Calculated properties

At the r2SCAN+rVV10 level, an F atom (bonded to Si of the surface) of reacted BF3 (split into BF2 (on Si) and F (on Si)) on Si(100)-p(2×2) (clean, buckled dimers) (surface coverage 0.85 nm⁻²) (remark: other products may be lower) shows an interatomic distance of the F-Si bond (adsorbate to substrate) of 1.61 Å and a vertical distance above the highest heavy atom of the adsorbate-free surface of 1.2 Å.